Q: What does DFT-PBEsol give for GaVS₄ [Cmcm] (+1.6% biaxial strain in the (001) plane, other dimensions held)?
A: The average nearest-neighbor distance is 2.186 angstrom, the shortest center-to-vertex distance in the V coordination polyhedron is 2.071 angstrom and the longest V–neighbour distance in the first coordination sphere is 2.242 angstrom.

Task: estimate the DFT-PBE result for Fe2Co3Pt3 [P-4m2] (-1.2% uniaxial strain along [001]).
Answer: volume 13.1 Å³/atom

Q: What does PET-MAD-S 1.6 (machine-learned potential) give for WTeO₆ [P4/mmm] (at 3 GPa)?
A: The volume is 13.4 Å³/atom.

Task: estimate the DFT (r2SCAN) result for V₂NbN₃ [P6̄].
Answer: electronic density of states near the Fermi level (within about 0.2 eV) 0.263 states/eV per atom

Q: What does PET-OMat-S (machine-learned potential) give for PbSnSeTe [P4/mmm] (-3% biaxial strain in the (001) plane)?
A: The strain energy is 22.71 meV per atom and the average of the two in-plane principal stresses (tension taken as positive) is -4.136 GPa.

Q: What does revPBE give for tungsten diboride [R3̄m] (remark: doubtful: it includes the strain energy of another functional's geometry)?
A: The heat of formation is -0.32 eV/atom.

Task: estimate the DFT-PBEsol result for Al₃As₂Sb [P3m1] (remark: without LO-TO splitting).
Answer: maximum zone-center phonon frequency (no LO-TO splitting) 368 cm-1

Task: estimate the DFT-PBEsol result for Pb₂TiSnO₆ [P4/mmm].
Answer: lattice constant a 4.010 angstrom, c 7.967 angstrom, calculated density 8.774 g/cm³, average nearest-neighbor distance 2.131 angstrom, shortest center-to-vertex distance in the Pb coordination polyhedron 2.769 angstrom and longest Pb–neighbour distance in the first coordination sphere 2.884 angstrom

Task: estimate the PET-OMat-S (machine-learned potential) result for Lu₂SbBi [R3̄m].
Answer: Voigt–Reuss–Hill shear modulus 29.40 GPa, Young's modulus (Voigt–Reuss–Hill average) 74.96 GPa, elastic stiffness constant C11 92.44 GPa, elastic stiffness constant C12 30.88 GPa, elastic stiffness constant C13 42.89 GPa and elastic stiffness constant C33 80.96 GPa

Task: estimate the GFN1-xTB (tight binding) result for SnGe [P6₃mc].
Answer: volume 28.3 Å³/atom

Q: What does GFN1-xTB (tight binding) give for hcp Ru [P63/mmc] (-2.4% biaxial strain in the (10-10) plane)?
A: The lowest zone-center optical phonon frequency (negative if imaginary) is 171.6 cm-1.

Q: What does GFN1-xTB (tight binding) give for InAlPAs [R3m] (-1.5% biaxial strain in the (0001) plane)?
A: The volume is 23.2 Å³/atom.